Calculated properties

- reaction Rh(acac)(cod)* → Rh(cyclo[CH2CH2CHCHCH2CHCHCH])(acac)* + H* on Rh(111) precovered with 5.7 CO per nm², 1.57 nm² cell, acac: acetylacetonate, cod: 1,5-cyclooctadiene: rev-vdW-DF2 (remark: this method missed its lab check on clean surfaces' barriers) forward barrier Ea,fwd, referenced to the adsorbed reactant 0.69 eV, change in transition-state energy from the clean surface, with both energies relative to the gas -0.21 eV